DFT results

crystal  system  method  remark  result
solid In2(C7H10F6NO2)2(Me)4 (C7H10F6NO2 has SMILES COCCNCC([O-])(C(F)(F)F)C(F)(F)F)  molecular crystal, space group P21/c, 2 formula units per primitive cell  rev-vdW-DF2  this method missed its lab check on differences between like compounds; melting and decomposition are ignored; this method overstates metal-organics' vapor pressures, on average over tenfold; this functional's sublimation energies depend on the pseudopotentials  base-10 logarithm of the vapor pressure in Pa at 25 °C -4.5; base-10 logarithm of the vapor pressure in Pa at 100 °C 0.0; base-10 logarithm of the vapor pressure in Pa at 150 °C 2.1; base-10 logarithm of the vapor pressure in Pa at 200 °C 3.7; temperature giving 1 Torr saturation vapor pressure over the solid 425 K
bulk solid Mg(C5H5)2  molecular crystal, space group P21/c, 2 formula units per primitive cell, hypothetical packing copied from the Fe analogue  PBE0-D4//rev-vdW-DF2  the same calculation in rev-vdW-DF2 missed its lab check on differences between like compounds; melting and decomposition are ignored; this method overstates metal-organics' vapor pressures, on average over tenfold; a very soft mode may overstate the entropy and pressure  base-10 logarithm of the vapor pressure in Pa at 0 °C 1.6; base-10 logarithm of the vapor pressure in Pa at 25 °C 2.7; base-10 logarithm of the vapor pressure in Pa at 50 °C 3.6; base-10 logarithm of the vapor pressure in Pa at 100 °C 5.0; temperature giving 1 Torr saturation vapor pressure over the solid 284 K